H interstitial defect in amorphous InGaZnO4, cooling rate = 3 K/ps, 32 sampled electron trap sites, EF at the CBM; HISS (remark: a learned potential made the glass); fraction of sites for which q = +1 is the stable charge state 100 %
an O vacancy holding one H in amorphous In-Zn oxide (In:Zn = 1:2), 21 sampled sites that can trap electrons, Fermi level at the conduction band minimum; HSE06 (remark: a learned potential made the glass; not checked against measurements); fraction of sites for which q = +1 is the stable charge state 100 %